With vdW-DF-C09, we obtain for the (010) surface of ZrMoSi (Pnma) (7.0 Å film) a WF of 3.55 eV. With PBEsol+SOC, we obtain for the (101) surface of CrIr (P4/mmm) (6.4 Å film) (remark: doubtful) a WF of 5.18 eV. With DFT-HSE06, we obtain for the (010) surface of ordered Zr₀.₅Ti₁.₅N (Amm2) (3.5 Å slab) a calculated band gap of 0.00 eV. With DFT-HSE06, we obtain for CuGePS (R3m) a calculated min. direct gap of 0.691 eV. Calculations on the (001) surface of LaIr₄B₄ (P4₂/n) (5.9 Å slab) with DFT-HSE06 yield a WF of 4.29 eV. Calculations on Zr₄CN₃ (P3̄m1) with PET-OMat-S (machine-learned potential) yield a C44 of 114.1 GPa, a VRH Poisson's ratio of 0.244, a vL (polycrystal) of 7.681 km/s, a transverse sound velocity vt of the polycrystalline aggregate of 4.470 km/s and a Debye temperature from elastic wave velocities of 637.9 K. With DFT-HSE06, we obtain for Cr substituting for Sn in Ba3Sn2O7 (I4/mmm) (1 in 4) (remark: doubtful: it includes the strain energy of another functional's geometry) a substitution energy E_sub of -0.22 eV. With PBEsol+DMFT, we obtain for a gold atom occupying a palladium lattice site (AuPd) in Ti₂Pd₂AlSb (I4̄2d) (1 out of 8) a largest long-lived d-shell local moment in the paramagnetic state of 0.177 μB and a maximum short-time (τ = 0) d-shell moment of 1.643 μB. Calculations on the (0001) surface of hexagonal close-packed tin (16.0 Å slab) with DFT-HSE06 yield a WF of 4.29 eV. In the lab, Sn (I41/amd) shows a work function of 4.35 eV. With DFT-HSE06, we obtain for the (112̄0) surface of ScVB₄ (P6/mmm) (7.6 Å slab) a near-Fermi-level density of states (DOS, window half-width ≈ 0.2 eV) of 0.277 states/eV per atom. With DFT (LDA), we obtain for the (100) surface of Zr₂Co₂Sn (Cmmm) (7.8 Å slab) a near-Fermi-level density of states (DOS, window half-width ≈ 0.2 eV) of 0.797 states/eV per atom. Calculations on Lu₃ScH₄O₄Se₄ (Cm) with AM05 yield a hole effective mass (harmonic mean over directions) of 0.682 m_e. Calculations on Sc₂S₃ (scandium sesquisulfide) (R3̄) with DSH yield a calculated largest Eg near the Fermi energy of 2.879 eV and a calculated energy gap between occupied and unoccupied states of 2.879 eV. In experiments on Sc2S3 (Fddd), the band gap is 2.8 eV. Calculations on a zirconium atom occupying a tantalum lattice site (ZrTa) in TaAu₅ (Amm2) (1 out of 6) with MVS yield a near-Fermi-level density of states (DOS, window half-width ≈ 0.4 eV) of 0.474 states/eV per atom. Calculations on Li substituting for Ag (next to 12 Ag) in ZrAg5 (C2/m) (1 in 30) with DFT-r2SCAN yield a near-Fermi-level density of states (DOS, window half-width ≈ 0.4 eV) of 0.430 states/eV per atom. Calculations on the (110) surface of AuAgCu₂ (Pmmm) (4.4 Å slab) with DFT-r2SCAN yield a near-Fermi-level density of states (DOS, window half-width ≈ 0.2 eV) of 0.274 states/eV per atom.